formula & space group & case & functional & result \\
\hline
Rb$_{3}$NpO$_{4}$(OH)$_{2}$·H$_{2}$O & No. 14 & - & r2SCAN & electric field gradient V$_{zz}$ at Np -68.4 ×10²¹ V/m²; η$_{Q}$(Np) 0.09 \\
Fe$_{6}$IrNi & No. 65 & - & r2SCAN & Ni spin moment magnitude (with SOC) 1.12 Bohr magnetons; Ir spin moment magnitude (with SOC) 0.83 Bohr magnetons; total m$_{s}$ (with SOC) 19.10 μB per formula unit \\
Ni4PdCu7 & P-1 & - & r2SCAN & formation energy from the elements 0.03 eV/atom \\
Hf2SiP3 & P-4m2 & - & r2SCAN & average net Bader charge per Hf atom 1.77 e; average net Bader charge per Si atom 0.02 e; average net Bader charge per P atom -1.19 e \\
CdGdKTe$_{3}$ & No. 63 & 155Gd Mössbauer spectroscopy & r²SCAN+rVV10 & Gd Mössbauer isomer shift with respect to a source in SmPd$_{3}$ 0.56 mm/s; quadrupole coupling eQV_zz at the Gd site 3.66 mm/s; electric field gradient V$_{zz}$ at Gd 8.32 ×10²¹ V/m²; η$_{Q}$(Gd) 0.08 \\
BaLa$_{2}$N$_{4}$Ti & No. 63 & - & r2SCAN & valence-band separation E$_{v1}$ − E$_{v2}$ 0.00 eV \\
Ga$_{5}$Sn$_{2}$ & No. 12 & - & r2SCAN & color coordinate L* 92; redness (a*) -1; b* value 0.00; CIE 1976 a,b chroma 1 \\
In$_{8}$Sb & No. 139 & - & r2SCAN & number of 5p electrons per antimony atom in filled states 3.1; mean energy of the filled antimony 5p states measured from the Fermi level -2.95 eV \\